CH2N4 in P1 / r2SCAN+rVV10 / mean C Bader volume: 8.1 Å³ / mean H Bader volume: 3.5 Å³ / mean N Bader volume: 13.7 Å³
CuGa5Te8 in P-42m / r2SCAN+rVV10 / mean Cu Bader volume: 16.9 Å³ / mean Ga Bader volume: 18.3 Å³ / mean Te Bader volume: 38.5 Å³
CoRh5Al6 in Immm / DFT (r2SCAN) / mean Co Bader volume: 16.4 Å³ / mean Rh Bader volume: 21.8 Å³ / mean Al Bader volume: 5.1 Å³
CsYGeBr6 in P312 / r2SCAN+rVV10 / mean Cs Bader volume: 40.0 Å³ / mean Y Bader volume: 14.8 Å³ / mean Ge Bader volume: 17.5 Å³ / mean Br Bader volume: 41.3 Å³
Lu2Fe3Si5 in P4/mnc / DFT (r2SCAN) / mean Lu Bader volume: 13.4 Å³ / mean Fe Bader volume: 12.6 Å³ / mean Si Bader volume: 15.0 Å³
Sr2Mg15Zn2 in R-3m / DFT (r2SCAN) / mean Sr Bader volume: 23.4 Å³ / mean Mg Bader volume: 15.5 Å³ / mean Zn Bader volume: 33.1 Å³
Na2PtRh2O6 in C2/m / DFT (r2SCAN) / mean Na Bader volume: 8.0 Å³ / mean Pt Bader volume: 13.2 Å³ / mean Rh Bader volume: 12.5 Å³ / mean O Bader volume: 12.6 Å³
NbI3 in C2/m / r2SCAN+rVV10 / mean Nb Bader volume: 15.8 Å³ / mean I Bader volume: 43.2 Å³